{"compound": "trigonal Au6 Cs1 Cu4", "space_group": "P-31m", "method": "GGA-PBE", "average volume per atom [Å3/atom]": 22.4}
{"compound": "tetragonal Ba1 Pt1 Zn1", "space_group": "P4/nmm", "method": "r2SCAN+rVV10", "average volume per atom [Å3/atom]": 24.6}
{"compound": "orthorhombic Cs1 Nb2 S4", "space_group": "Pmm2", "method": "r2SCAN meta-GGA", "average volume per atom [Å3/atom]": 24.9}
{"compound": "Ba3Ti2SnO9", "space_group": "P-3m1", "method": "r2SCAN+rVV10", "average volume per atom [Å3/atom]": 13.1}
{"compound": "orthorhombic O5 Ra2 Sc2", "space_group": "Pbam", "method": "r2SCAN meta-GGA", "average volume per atom [Å3/atom]": 16.4}
{"compound": "tetragonal In1 Ru2 Th2", "space_group": "P4/mbm", "method": "GGA-PBE", "average volume per atom [Å3/atom]": 22.7}
{"compound": "monoclinic Ag1 F4 Rh1", "space_group": "P21/c", "method": "r2SCAN meta-GGA", "average volume per atom [Å3/atom]": 13.5}
{"compound": "tetragonal H3 Sn1 Ti2", "space_group": "P4/nmm", "method": "r2SCAN meta-GGA", "average volume per atom [Å3/atom]": 11.3}